Simulation summary

When a 2-atom zinc cluster supported on monolayer HfS$_{2}$ in the 1T phase (most stable horizontal arrangement) is calculated with r2SCAN+rVV10, the shortest Zn-Zn distance within the cluster is 2.50 Å, the shortest distance to a surface S atom is 2.59 Å, the net Bader charge on the cluster is 0.67 e, the net Hirshfeld spin moment on the cluster is 0.0 μB and the adhesion energy against the free cluster frozen in this shape (positive if bound) is 0.78 eV.